First-principles data

## ordered Mg0.75Zn0.25Ga (No. 71), (100)-oriented surface, 7.5 Å film
HSE06 results
remark: doubtful
density of states within about 0.2 eV of the Fermi level: 0.314 states/eV per atom

## Fe6Ge2P (No. 189), (10-10)-oriented surface, 10.9 Å film
r2SCAN results
density of states within about 0.2 eV of the Fermi level: 0.517 states/eV per atom
spin polarisation near the Fermi level: -31.03 %
largest spin moment on one atom: 2.877 μB

## Sr3Zn2Sn4, (110)-oriented film, about 9 Å thick (on the ordered crystal's own axes), with Ge for the outermost Sn
r2SCAN results
density of states within about 0.2 eV of the Fermi level: 0.386 states/eV per atom

## Au3Sn2Ge2 (No. 12), (110)-oriented surface, 11.3 Å film
HSE06 results
density of states within about 0.2 eV of the Fermi level: 0.301 states/eV per atom